With LDA, we obtain for a two-dimensional structure of SSeW in Cm (2 layers) (remark: doubtful) an electron affinity of 4.31 eV.

Calculations on LaY3Al4O12 (lanthanum yttrium aluminum oxide) in Im-3m with SevenNet-0+D3(BJ) (machine-learned potential) (remark: doubtful: the cell and its end members may not have kept one structure) yield an energy of mixing from LaAlO3 and YAlO3 in the Pm-3m structure of 1.497 meV/atom.

Calculations on the (100) surface of GaPO4 in I-4 (7.5 Å film) with GGA-PBE yield an electron affinity of 5.43 eV.

Calculations on the (100) surface of ReCoB (rhenium cobalt boride) in Pnma (11.1 Å film) with GGA-PBEsol yield a work function of 5.36 eV.

With PET-OMat-S (machine-learned potential), we obtain for a neutral Co-on-Mn antisite defect in intermetallic TiCo2Mn in Fm-3m (32-atom cell, from the pure elements) a formation energy of 0.70 eV.

With LDA, we obtain for a neutral C-on-N antisite defect in CNTi2 in R-3m (under +1.5% of biaxial strain in the (0001) plane ({111} on the underlying cubic axes), 28-atom cell) a mean outward shift of the defect site's first shell of neighbours of -0.001 Å and a largest shift of a host atom of 0.008 Å.

Calculations on the (11-20) surface of intermetallic AgCu2Sn in P-6m2 (8.1 Å film) with LDA (remark: doubtful: the cells may differ in a second way, such as a distortion that only some of them made, so their differences needn't come from the stated change) yield a surface energy of 1.10 J/m2.

Calculations on α-quartz silicon dioxide in P3_121 with HSE06@PBE yield a calculated band gap of 7.44 eV. In experiments on it, the band gap is 9.0 eV (quartz, approximate).

With MACE-MPA-0 (machine-learned potential), we obtain for intermetallic BeZn in R-3m a formation energy of 0.10 eV/atom.

Calculations on the (100) surface of nickel monosilicide (NiSi) in Pmmn (17.7 Å film) with r²SCAN yield a mean distance to the nearest neighbour of 2.308 Å, a distance between the film's outermost nuclei of 16.34 Å and a shortest distance between two atoms of 2.231 Å.

Calculations on the (110) surface of fcc copper (6.3 Å film) with GGA-PBEsol (remark: doubtful) yield a density of states within about 0.2 eV of the Fermi level of 0.345 states/eV per atom.

With LDA, we obtain for the (11-20) surface of SrGaAl2As (strontium gallium aluminum arsenide) in P3m1 (6.4 Å film) a work function of 3.93 eV.